Computed values

With DFT (PBEsol), we obtain for m-phase HfO2 (P21/c) containing calcium at 6.25% and tungsten at 6.25% of all cations (cell and ions relaxed to zero stress, single Hf28Ca2W2O64 SQS cell) (remark: not checked against measurements) a tr(ε∞)/3 of 5.08. With PBEsol on HSE06 geometries, we obtain for Mg on Al's site next to O on N's site in wurtzite AlN (space group P63mc) (charge +1, spin 1/2, about Cs symmetry, nucleus: Al with 4 N at 1.87 to 1.91 Å, 1.91 Å from the atom with the most spin) an e²qQ/h of ²⁷Al of 3.63 MHz and a spin-up minus spin-down electron count in the atom's Voronoi cell of 0.003 electrons. Calculations on the band of the symmetric C-H stretch of CH3 bonded to Si (3 modes per cell) at the reacting site before the step O-SiMe3* + SiH2Cl2 → O-SiH2Cl* + SiMe3Cl (earlier: SiMe3(NMe2) binds at O-H and loses NMe2 as HNMe2) on hydroxylated α-cristobalite SiO2(101) (single silanols, 4.9 OH/nm²) (A_cell = 1.6 nm²) with r2SCAN+rVV10 yield a ⟨d⟩ of the stretching bonds of 1.095 Å and an interatomic force constant along the bond axis, from the Cartesian Hessian of 30.0 eV/Å². With DFT-LDA, we obtain for layered hexagonal (held flat) GaN with Be on 25% of the cation sites and Zr on 25% of the cation sites (stress-free, one quasi-random Ga24Be12Zr12N48 cell) (remark: not checked against measurements) a total energy difference with respect to the wurtzite phase of 212.3 meV per formula unit. Calculations on a surface C atom (bonded to H and 3 Si; level with the adsorbate-free surface's top heavy atom) beside reacted H2S (split into SH (on Si) and H (on C)) on 4H-SiC (11-20), clean (0.93 nm⁻² coverage) with r2SCAN+rVV10 (remark: other products may be lower) yield a bonded C–H distance of 1.10 Å, a shortest C–Si bond of 1.83 Å and a distance from C to its farthest bonded Si neighbor of 1.91 Å. With r2SCAN+rVV10, we obtain for the band of the antisymmetric deformation of CH3 bonded to O (2 modes per cell) at the reacting site before the step OMe* → O* + CH3* (earlier: OMe is adsorbed alone) on Mo(110) with no preadsorbed species (A_cell = 1.1 nm²) (remark: not checked against measurements) an IR intensity per cell with the field normal to the surface of 0.1 km/mol. Calculations on an O vacancy with 2 N in place of 2 O beside it near the interface of amorphous La2O3 on amorphous SiO2 (1.8 Å into the amorphous La2O3 from interface 1) with DFT (r2SCAN) (remark: one site in one model; shallow levels aren't counted; involves a charge at which two N have bonded as N2 or its anion; the defect moves or rebonds away from this site; includes a wider rearrangement of the stack) yield an equilibrium trap charge state with EF at Ev of a-La2O3 of 6 e and a stable defect charge for the Fermi level at the bottom of the conduction band of amorphous La2O3 of 0.00 e. Calculations on the gas-phase dissociation Hf(NMe2)3(OSiH3) → Hf(NMe2)2(OSiH3) + NMe2 with PBE0-D3(BJ)//ωB97X-D3(BJ) (remark: not checked against measurements) yield a bond dissociation energy at 0 K of 3.94 eV.